Computed values

an O vacancy with added Cl near the interface of amorphous HfO2 on amorphous SiO2 (5.5 Å into the amorphous HfO2 from interface 1) was studied in HSE06 hybrid DFT (remark: one site in one model; not checked against measurements), where its energy gain on capture of a free Cl atom (positive if bound) without change of the charge state +1 equals 4.04 eV and its energy gain on capture of a free Cl atom (positive if bound) without change of the charge state 0 equals 3.47 eV.
an As dangling bond (backed by three Ga) with added Cl near the interface of HfO2 on GaAs(110) (1.1 Å into the GaAs from interface 2, the lower (110) face of GaAs against HfO2) was studied in HSE06 hybrid DFT (remark: one site in one model; the site was built around H, so may be tight; a lower structure may be missing; the passivant doesn't stay bonded at the defect; the defect moves or rebonds away from this site; its depth differs with its charge; not checked against measurements), where its energy gain on capture of a free Cl atom (positive if bound) without change of the charge state -1 equals 2.64 eV, its energy released on binding a free Cl atom when E_F lies at the top of the GaAs valence band equals 2.52 eV, its energy cost of removing the bound Cl as a free atom with E_F at mid-gap of GaAs equals 2.82 eV and its BE w.r.t. free Cl atom (positive = bound, E_F at GaAs CB edge) equals 3.44 eV.
a Si dangling bond (backed by two O and one Si) with added Cl near the interface of SiO2 on Si(001) (model 2) (0.9 angstroms inside the SiO₂ (amorphous) from interface 1) was studied in HISS (remark: one site in one model; a nearby site is lower; a lower state of another sort isn't counted; the site was built around H, so may be tight; a lower structure may be missing; not checked against measurements), where its energy gain on capture of a free Cl atom (positive if bound) without change of the charge state 0 equals 4.33 eV.
an N vacancy with added Cl near the interface of Si3N4 on Si(001) (0.1 Å into the Si from interface 1) was studied in r2SCAN meta-GGA (remark: one site in one model; not checked against measurements), where its energy gain on capture of a free Cl atom (positive if bound) without change of the charge state +1 equals 3.53 eV and its energy gain on capture of a free Cl atom (positive if bound) without change of the charge state -1 equals 2.67 eV.
a gallium dangling bond back-bonded to three N atoms with an Cl atom added, near the interface of SiO₂ on the polar faces of Al₀.₂₅Ga₀.₇₅N (interface 1: metal-face Al₀.₂₅Ga₀.₇₅N(0001)/SiO₂, 0.5 Å into Al₀.₂₅Ga₀.₇₅N) was studied in r2SCAN meta-GGA (remark: one site in one model; the site was built around H, so may be tight; a lower structure may be missing; the passivant also bonds to other atoms; not checked against measurements), where its energy gain on capture of a free Cl atom (positive if bound) without change of the charge state 0 equals 4.57 eV, its energy released on binding a free Cl atom when E_F lies at the top of the Al₀.₂₅Ga₀.₇₅N valence band equals 2.12 eV, its energy cost of removing the bound Cl as a free atom with E_F at mid-gap of Al₀.₂₅Ga₀.₇₅N equals 3.57 eV and its BE w.r.t. free Cl atom (positive = bound, E_F at Al₀.₂₅Ga₀.₇₅N CB edge) equals 4.57 eV.